At the WC level, Mg2PbSe2Te (#36) (constrained to the Mg2CdSe2Te lattice) shows a theoretical Eg (direct) of 2.102 eV.
According to DFT (LDA), tetradymite-type Bi2SeTe2 (R-3m) has a theoretical Eg (direct) of 0.185 eV. As measured, it has a band gap of 0.3 eV.
According to HSE12, ScAgSe2 (P-3m1) has a theoretical Eg (direct) of 2.610 eV.
At the DFT-PBEsol level, MgPb4Se2Te3 (#107) shows a theoretical Eg (direct) of 0.431 eV.
At the GW (G0W0 from HSE06) level, Mg6S2SeTe3 (P3m1) shows a theoretical Eg (direct) of 3.287 eV.
According to ωB97X, Li4Cl2IBr (I-4) has a theoretical Eg (direct) of 10.14 eV.
According to r2SCAN0, AgO8S2Y (#12) (constrained to the AgInS2O8 lattice) has a theoretical Eg (direct) of 6.692 eV and a median optical transition energy E_med of 14.78 eV.
At the DD-RSH-CAM level, C6HBr2N3O6 (#5) (at 1.5 gigapascals) shows a theoretical Eg (direct) of 4.908 eV.
According to B1WC, K2NiF4-type Ca2GeO4 (#139) (-0.75% biaxial strain parallel to (001)) has a theoretical Eg (direct) of 5.437 eV.
According to HSE06+D3, C6H4BrNO (P21/c) has a theoretical Eg (direct) of 4.207 eV.
According to DFT-HSE06, AgAlSiTe4 (#82) (uniaxial [001] strain of +0.8%) has a theoretical Eg (direct) of 2.465 eV, a harmonic mean of the directional hole effective masses of 0.338 m_e, an energy relative to the unstrained structure of 0.173 meV/atom and an axial stress under uniaxial loading (tensile positive) of 0.222 GPa.
At the HSE06+D3 level, C2F6Zn (#14) (at 2 gigapascals) shows a theoretical Eg (direct) of 6.577 eV.
At the DFT-HSE06 level, Au2O (#74) shows a theoretical Eg (direct) of 1.344 eV.
According to DFT-HSE06, MgZn3TeSe3 (Cm) has a theoretical Eg (direct) of 2.036 eV.
According to evGW0@r2SCAN, PbSTe2Zn2 (#44) has a theoretical Eg (direct) of 1.969 eV.
According to M05-2X, CsFO3PbSi (#187) has a theoretical Eg (direct) of 7.867 eV.